[r2SCAN meta-GGA] tetragonal Gd4Co3Ga16 [P4/mmm], (110) facet: surface energy γ = 1.31 J/m^2
[r2SCAN meta-GGA] Ca7ZnF16 [Fm-3m], (331) surface: surface energy γ = 0.59 J/m^2
[r2SCAN meta-GGA] Zr6O2N [P-31m], (10-10) surface: surface energy γ = 1.80 J/m^2
[r2SCAN meta-GGA] rhombohedral Li3Rh2Bi2 [R3m], (0001) facet: surface energy γ = 0.58 J/m^2
[r2SCAN+rVV10] triclinic Sb7(AsF6)F34 [P-1], (1-11) facet: surface energy γ = 0.14 J/m^2
[DFT (PBEsol)] tetragonal KSrTa2O6 [P4/mmm], (100) facet: surface energy γ = 1.14 J/m^2
[r2SCAN meta-GGA] rhombohedral AgScSe2 [R3m], (11-20) facet (remark: perhaps lowered by a distortion): surface energy γ = 0.49 J/m^2
[r2SCAN meta-GGA] monoclinic Sr2InRuO6 [C2/m], (100) facet: surface energy γ = 1.26 J/m^2
[r2SCAN+rVV10] orthorhombic Mg4Te3Se [Pmn2_1], (010) facet: surface energy γ = 0.46 J/m^2
[r2SCAN meta-GGA] orthorhombic Zr3CAs [Cmcm], (010) facet: surface energy γ = 1.57 J/m^2
[r2SCAN+rVV10] orthorhombic Rb3NbTe2Se2 [Pnma], (021) facet: surface energy γ = 0.29 J/m^2
[r2SCAN meta-GGA] monoclinic HfTeO5 [Cc], (100) facet (remark: may be polar): surface energy γ = 1.34 J/m^2
[r2SCAN meta-GGA] Sr2YTaO6 [P21/c], (11-1) surface: surface energy γ = 1.21 J/m^2
[r2SCAN meta-GGA] Cd31RuSe32 [P1], (010) surface: surface energy γ = 0.30 J/m^2
[r2SCAN+rVV10] NaBa8Ag7Te8F8 [I-4m2], (100) surface: surface energy γ = 0.71 J/m^2
[DFT (PBEsol)] D019 WIr3, (10-10) facet: surface energy γ = 3.26 J/m^2
[r2SCAN+D4] orthorhombic GeNb3Te6 [Pnma], (010) facet: surface energy γ = 0.15 J/m^2
[r2SCAN meta-GGA] monoclinic Zn15MoO16 [Cm], (041) facet: surface energy γ = 0.90 J/m^2
[r2SCAN+rVV10] triclinic InI2Br [P1], (01-1) facet: surface energy γ = 0.20 J/m^2
[r2SCAN meta-GGA] orthorhombic BaAu2In2 [Pnma], (012) facet: surface energy γ = 0.72 J/m^2
[r2SCAN meta-GGA] cubic pyrochlore Ca2Ta2O7, (111) facet: surface energy γ = 1.57 J/m^2
[r2SCAN+rVV10] Sc10In3Te3 [P-62m], (0001) surface: surface energy γ = 0.97 J/m^2
[r2SCAN meta-GGA] triclinic Sc2Si2O7 [P-1], (102) facet: surface energy γ = 1.04 J/m^2
[r2SCAN meta-GGA] monoclinic ScZrCoSi2 [C2/m], (001) facet: surface energy γ = 1.84 J/m^2